Computed values

initially bare diamond(100), with symmetric dimers (2×1), after adsorbing 1.0 HF per nm², removal of one surface atom as CF(g), 1.01 nm² cell; RPBE//r2SCAN+rVV10 (remark: not checked against measurements; an upper bound; its electronic state is in doubt; r2SCAN+rVV10's magnetism here may be an artefact); removal energy (at the easiest site found, with any ligands taken from the surface) 7.74 eV
fluorinated monoclinic HfO2(001), with 7.6 bridging F per nm², after replacing 5.7 O per nm² by 2 F each, removal of one surface atom as HfF4(g), 1.05 nm² surface cell; RPBE//r2SCAN+rVV10 (remark: not checked against measurements; an upper bound; the starting surface has a lower form); removal energy (at the easiest site found, with any ligands taken from the surface) 0.31 eV
initially bare ZrN(100) with 1.2 N per nm² removed and 3 Cl put in place of each, removal of one surface atom as ZrCl(g), 0.84 nm² surface cell; r2SCAN+rVV10 (remark: not checked against measurements; an upper bound); removal energy (at the easiest site found, with any ligands taken from the surface) 8.33 eV
bare Al(100) following bromine adsorption, 3.1 × 10¹⁴ cm⁻² Br added, removal of one surface atom as AlBr3(g), 1.27 nm² surface cell; RPBE//r2SCAN+rVV10 (remark: not checked against measurements; a rebuilt layer, which a real surface needn't reach; an upper bound); removal energy (at the easiest site found, with any ligands taken from the surface) 0.73 eV